Simulation summary

Compound	System	Method	Remark	Result
ZnF2(110) slab	ligand transfer F* + GeCl4 → Cl* + GeFCl3, which hands Cl to a top Zn atom (originally bonded to 5 F), 1.65 nm² cell	transition-state theory on HSE06-D3(BJ)//r2SCAN+rVV10	r2SCAN+rVV10 missed its lab check on barriers; the products lie above the transition state	log10 of the gas-surface reaction rate per open site in s⁻¹ at 1 Torr and 150 °C, gas phase as the initial state 2.7; log10 of the gas-surface reaction rate per open site in s⁻¹ at 1 Torr and 250 °C, gas phase as the initial state 2.3; log10 of the gas-surface reaction rate per open site in s⁻¹ at 1 Torr and 350 °C, gas phase as the initial state 2.1; log10 k (k in s⁻¹) at 150 °C, starting from the adsorbed state 5.6; log10 k (k in s⁻¹) at 250 °C, starting from the adsorbed state 6.8; log10 k (k in s⁻¹) at 350 °C, starting from the adsorbed state 7.6
GaP(110) (clean surface)	reaction GeH4(g) → GeH3* + H* (dissociative adsorption; GeH3 goes to the Ga atom and H to the P atom) at two bonded surface atoms (bare Ga and bare P), 1.25 nm² cell	transition-state theory on RPBE//r2SCAN+rVV10	r2SCAN+rVV10 missed its lab check on barriers	common logarithm of the reaction rate in s⁻¹ per open site under 1 Torr of reactant gas at 400 °C -6.6; common logarithm of the reaction rate in s⁻¹ per open site under 1 Torr of reactant gas at 550 °C -4.7; common logarithm of the reaction rate in s⁻¹ per open site under 1 Torr of reactant gas at 700 °C -3.3
α-cristobalite SiO2(101) surface with 4.9 single silanols/nm²	etch step (*O)3SiF + H2O(g) → (*O)2SiF(OH) + *OH (H2O breaking the Si-O back bond; biaxially strained by -2%), 1.57 nm² cell	transition-state theory on r2SCAN+rVV10	this method missed its lab check on barriers; a higher saddle may lie on the way	log10 of the elementary-step rate per free surface site in s⁻¹ from the gas at p = 1 Torr and T = 250 °C -8.3; log10 of the elementary-step rate per free surface site in s⁻¹ from the gas at p = 1 Torr and T = 600 °C -4.2; log₁₀ of the surface reaction rate constant k (s⁻¹) from the adsorbed state at 25 °C -16.6; log₁₀ of the surface reaction rate constant k (s⁻¹) from the adsorbed state at 250 °C -4.5; log₁₀ of the surface reaction rate constant k (s⁻¹) from the adsorbed state at 600 °C 2.0
H-saturated 4H-SiC(0001) with single-bilayer steps	reaction AlCH3(g) + H* → AlH(CH3)* (insertion in a surface bond) at a surface C atom at a step's edge, 2.62 nm² cell	transition-state theory on r2SCAN+rVV10	not checked against measurements; a barrierless path may exist	common logarithm of the barrier-crossing frequency per free site, in s⁻¹, from the gas at 1 Torr and 1100 °C 0.3; common logarithm of the barrier-crossing frequency per free site, in s⁻¹, from the gas at 1 Torr and 1350 °C 0.8; common logarithm of the barrier-crossing frequency per free site, in s⁻¹, from the gas at 1 Torr and 1600 °C 1.3